{"formula": "triclinic Li3NaO4Pb", "sg": "P-1, triclinic", "xc": "GGA-PBEsol", "mean electron mass [m_e]": 0.36}
{"formula": "trigonal AgNiSn2", "sg": "P-3m1, trigonal", "case": "(10-10) slab, 14.3 Å slab", "xc": "LDA", "work function [eV]": 4.52}
{"formula": "monoclinic Pd2Pt3", "sg": "C2/m, monoclinic", "xc": "GGA-PBEsol", "lattice constant a [Å]": 4.755, "lattice constant b [Å]": 2.757, "lattice constant c [Å]": 11.38, "density [g/cm³]": 17.94, "mean distance to the nearest neighbour [Å]": 2.747, "mean distance from Pd to its 12 nearest neighbours [Å]": 2.751}
{"formula": "rhombohedral GeSb2Se2Te2", "sg": "R3m, rhombohedral", "case": "atomically thin sheet, 1 ML", "xc": "rVV10", "theoretical smallest direct gap [eV]": 0.777}
{"formula": "monoclinic SiO2 (silica)", "sg": "P2_1, monoclinic", "case": "(100) slab, 13.1 Å slab", "xc": "GGA-PBE", "electron affinity [eV]": 4.75, "measured": "SiO2 (phase not stated): electron affinity 0.9 eV"}
{"formula": "trigonal Au2Li", "sg": "P-3m1, trigonal", "case": "neutral native Li interstitial, +1.2% biaxial strain in the (0001) plane (cubic {111}), 27-atom supercell", "xc": "PBE+D3(BJ)", "density of states within about 0.4 eV of the Fermi level [states/eV per atom]": 0.242}
{"formula": "beta-Ga2O3", "sg": "C2/m", "case": "(100) surface, 17.9 Å film", "xc": "HSE06@PBE", "ionization energy [eV]": 8.39}
{"formula": "monoclinic In2MgSb", "sg": "Cm, monoclinic", "case": "(010) slab, 8.2 Å slab", "xc": "PBE+D3(BJ)", "work function [eV]": 3.90}
{"formula": "hexagonal ordered Zr0.5Ti0.5N", "sg": "P-6m2, hexagonal", "case": "(11-20) slab, 6.2 Å slab", "xc": "GGA-PBEsol", "density of states within about 0.2 eV of the Fermi level [states/eV per atom]": 0.574}
{"formula": "monoclinic Al5As5GaIn2N3", "sg": "Pm, monoclinic", "xc": "GGA-PBEsol", "energy of formation [eV/atom]": -0.38}
{"formula": "monoclinic NbS6TaW", "sg": "Cm, monoclinic", "case": "atomically thin sheet, 1 ML", "xc": "PBE+D3(BJ)", "electron affinity [eV]": 5.68}
{"formula": "Fe4Ni3", "sg": "C2/m", "case": "(110) surface, 3.9 Å film", "xc": "RPBE", "net moment [μB/atom]": 1.92}